Computed values

| Compound | Symmetry | System | Method | Remark | Electron effective mass [mₑ] |
|---|---|---|---|---|---|
| Ga5AlP5As | Cm | -1% biaxial strain in the (001) plane | vdW-DF2 | doubtful | 0.25 |
| příbramite (CuSbSe₂) | Pnma | +1.5% equibiaxial strain in (001) | DFT (r2SCAN) | - | 0.32 |
| ordered WS₁.₂₅Se₀.₇₅ | P3m1 | - | AM05 | - | 0.63 |
| ordered ZnIn₀.₅Al₁.₅O₄ | R-3m | shear strain of +1.2% between the [1-100] and [0001] directions | PBE+D3(BJ) | - | 0.30 |
| Ga3AlSbAs3 | Pm | - | DFT-LDA | doubtful: the gap is so narrow that the bands may be inverted | 0.03 |
| NaBaLaTeO6 | F-43m | - | DFT (r2SCAN) | doubtful | 6.04 |
| ordered Sn₀.₂₅Si₀.₂₅Ge₀.₅O₂ | P2/m | shear strain of +3.38% between the [001] and [010] directions | PBEsol+D3(BJ) | doubtful: the differences between the cells may be largely numerical noise or rounding | 0.24 |
| GeC | P6₃/mmc | - | rev-vdW-DF2 | - | 0.10 |
| SrPbZr₂O₆ | I-42m | +1% [100] uniaxial strain | DFT (PBEsol) | doubtful | 0.49 |
| BaSnO₂ | P4mm | - | rVV10 | doubtful | 0.71 |
| Zn₃SO₂ | Cmc2₁ | +0.5% equibiaxial strain in (001) | DFT (PBE) | - | 0.15 |
| Tl₂Y₂S₃O | Pm | -1% equibiaxial strain in (001) | DFT (PBEsol) | - | 0.64 |